Simulation summary

Within PET-MAD-S 1.6+D3(BJ) (machine-learned potential), ordered Ga0.8Al0.2As [I-4] (remark: without LO-TO splitting) is found to have a highest optical phonon frequency at Γ of 353 cm⁻¹.
Within MACE-MPA-0 (machine-learned potential), Ag2BaO2 [I41/amd] (remark: without LO-TO splitting) is found to have a highest optical phonon frequency at Γ of 493 cm⁻¹.
Within PBEsol, hcp Cu [P63/mmc] (remark: without LO-TO splitting) is found to have a highest optical phonon frequency at Γ of 261 cm⁻¹.
Within GFN1-xTB (tight binding), Pb3HgSe4 [R-3m] (remark: without LO-TO splitting) is found to have a highest optical phonon frequency at Γ of 201 cm⁻¹.
ScTe [Fm-3m] was studied in PBEsol (remark: without LO-TO splitting), where its highest optical phonon frequency at Γ equals 210 cm⁻¹.
TiSiC2 [P3m1] (on the lattice of ZrSiC2) was studied in PBEsol (remark: without LO-TO splitting), where its highest optical phonon frequency at Γ equals 697 cm⁻¹.
Al2GaScO6 [R3] was studied in MACE-MPA-0 (machine-learned potential) (remark: without LO-TO splitting), where its highest optical phonon frequency at Γ equals 687 cm⁻¹.
GaAlO3 [R3c] was studied in PBEsol (remark: without LO-TO splitting), where its highest optical phonon frequency at Γ equals 702 cm⁻¹.
Within PBE+D3(BJ), InGaSSe [P3m1] (+2.4% biaxial strain in the (0001) plane) (remark: without LO-TO splitting) is found to have a highest optical phonon frequency at Γ of 287 cm⁻¹.
Within GFN1-xTB (tight binding), fluorite-type CoSi2 [Fm-3m] (-2.25% biaxial strain in the (110) plane, other dimensions held) (remark: without LO-TO splitting) is found to have a highest optical phonon frequency at Γ of 386 cm⁻¹.
Within PET-OMat-S (machine-learned potential), a sheet of Sn2SeS3 (+1.5% biaxial strain in its plane) (remark: without LO-TO splitting) is found to have a highest optical phonon frequency at Γ of 321 cm⁻¹.
Within PW91, CuAu-ordered GaSb0.5As0.5 [P-4m2] (+1.5% isotropic strain within the (100) plane) (remark: without LO-TO splitting) is found to have a highest optical phonon frequency at Γ of 230 cm⁻¹.